Computed values

Within DFT-HSE06, RhBi2 [P21/c] (r2SCAN structure, axes b < a < c) is found to have a ⟨vF⟩ of 5.85 ×10⁵ m/s. Within r2SCAN+rVV10, monoclinic HfO2 (P21/c) alloyed with La and Ta at 12.5% and 12.5% of the metal sites, respectively (0 GPa, Hf24La4Ta4O64 quasirandom supercell, single configuration) (remark: not checked against measurements) is found to have a pseudocubic short-axis length of 5.143 Å, a bpc (apc ≤ bpc ≤ cpc) of 5.261 Å and a long-axis lattice parameter of the pseudocubic cell of 5.268 Å. the reaction Al(CH3CH(CH2)CH3)3Cl* + Cu* → Al(CH3CH(CH2)CH3)2Cl* + Cu(CH3CH(CH2)CH3)* on Al-terminated θ-CuAl2(001) was studied in harmonic transition-state theory on optB88-vdW//rev-vdW-DF2 (remark: the same calculation in rev-vdW-DF2 missed its lab check on barriers; the saddle is only one stage's, and another may be higher; DFT didn't follow the whole path; the saddle is mainly another motion than the bond's breaking), where its log10(k_rev/s⁻¹) at 300 °C, per site at unit coverages equals 5.6. gaseous BiF2⁻ (triplet, anion of: bismuth difluoride) was studied in ωB97X-D3(BJ) (remark: a ground state's spin is unsure), where its zero-point vibrational energy equals 0.053 eV. Within RPBE ΔSCF on r2SCAN+rVV10 geometries, a C atom (bonded to 2 C and S) of intact adsorbed PhSH on (2×2)-O/Ru(0001) (0.25 ML, hcp hollow) (adsorbed at an areal density of 0.99/nm²) (remark: not checked against measurements; at best metastable, as a reacted form is lower) is found to have a core-level C 1s binding-energy shift (relative to C bonded to 2 C and S in gaseous PhSH, after adding the adsorbate-free surface's work function) of -1.29 eV. Within r2SCAN + Boltzmann transport with a constant mean free path, CsCl-type LuHg [Pm-3m] (r2SCAN structure) (remark: this method missed its lab check) is found to have a low-field ordinary Hall constant at 295 K (positive if hole-like) of 1.01 ×10⁻¹⁰ m³/C. Within ωB97M-V//ωB97X-D3(BJ), the gas-phase dissociation BH(NEtMe)⁺ → BH⁺ + NEtMe (remark: not checked against measurements) is found to have a D(0 K) of 8.20 eV. A C atom (in C4H10AlO; bonded to 3 H and Al) of reacted AlMe2(OiPr) (split into C4H10AlO (on Rh) and CH3 (on Rh)) on bare Rh(111) (coverage 1.01 per nm²) was studied in RPBE ΔSCF on r2SCAN+rVV10 geometries (remark: its lab check passed, but had no case like this; other products may be lower), where its C 1s binding energy (referenced to the Fermi level, calibrated to one measured line) equals 283.40 eV.